Calculated properties

Crystal	Symmetry	Case	Functional	E_surf [J/m²]
Ru₅Si₃	P4/mmm	(001)-oriented surface	r²SCAN	2.38